First-principles data

valentinite (O3Sb2), (001) slab, 10.8 Å thick film; MACE-MPA-0+D3(BJ) (machine-learned potential); E_surf: 0.88 J/m²
Bi2GeSe2Te2 in R3m; rev-vdW-DF2; formation energy: -0.26 eV atom⁻¹
BiCaFS2, 2D sheet; r2SCAN+D3(BJ); VBM depth below vacuum: 5.04 eV
BiFe2O6Ti in R3; r²SCAN (remark: not the ground state); maximum site-projected spin moment: 3.920 μ_B
CaNi2Si in P63/mmc, (10-10) slab, 10.3 Å thick film; PBEsol; DOS near EF (about ±0.2 eV): 0.551 states/eV per atom
ordered In0.25Ga0.25Al0.5 in Pm; PET-OMat-S (machine-learned potential); volume: 20.2 A^3/atom
GeNiPtSi in Pmm2; PET-OMat-S (machine-learned potential); Hill-averaged shear modulus GH: 45.28 GPa; VRH-averaged elastic modulus E: 123.4 GPa; ν_VRH: 0.362; polycrystalline longitudinal sound velocity: 4.496 km/s; polycrystalline transverse sound velocity: 2.090 km/s; elastic Debye temperature θD: 289.4 K
AlAs3In2 in Imm2, (010) slab, 6.3 Å thick film; PBEsol; VBM depth below vacuum: 5.00 eV
Al4GaInN6 in Cm; r²SCAN; cell length a: 16.64 Å; lattice parameter b: 3.180 Å; cell parameter along the c axis: 5.146 Å
ordered WSe0.25Te1.75 in Cm, neutral Se-on-Te antisite (site 3 of 7), 24-atom supercell, elemental reference states; rVV10; formation energy: -0.57 eV
Zr2Fe in I4/mcm, (101) surface, 10.4 Å film; r2SCAN+rVV10; DOS near EF (about ±0.2 eV): 1.093 states/eV per atom
GaInSeTe in R3m, 2D sheet, 3L; LDA (remark: doubtful); EA: 3.91 eV